## TiSn3O8 (R-3)
MACE-MPA-0 (machine-learned potential) results
remark: doubtful: the cell and its end members may not have kept one structure
formation energy referenced to the Pa-3 phases of SnO2 and TiO2: 1.429 meV atom⁻¹

## TiSnO4 (P2_1/c)
MACE-MPA-0 (machine-learned potential) results
remark: doubtful: the cell and its end members may not have kept one structure
formation energy referenced to the Pa-3 phases of SnO2 and TiO2: 5.162 meV atom⁻¹